Simulation summary

| compound | system | method | remark | ¹¹⁵In hyperfine tensor average (Axx + Ayy + Azz)/3 [MHz] | principal value of A(¹¹⁵In) with the smallest magnitude [MHz] | ¹¹⁵In hyperfine coupling tensor principal component (intermediate in magnitude) [MHz] | principal ¹¹⁵In hyperfine coupling constant of greatest magnitude [MHz] |
|---|---|---|---|---|---|---|---|
| amorphous InGaZnO4 with a low mass density of 5.24 g cm⁻³ | In atom (neighbours O at 2.03, 2.09, 2.14, 2.19 and 2.34 Å; H at 2.29 Å; nearest metal Ga at 2.99 Å; 2.29 Å from the defect) at interstitial H (charge 0; as H on metal; nearest metals In at 2.3 Å, Ga at 3.1 Å, In at 3.1 Å, Zn at 3.2 Å and In at 3.2 Å) | HSE06 on r2SCAN geometries | a learned potential made the glass; this method's Ga and In couplings were 30 to 70% too small in two measured radicals; the isotropic part lacks core polarization; this form is never the stable one in HSE06 | -237 | -212 | -248 | -249 |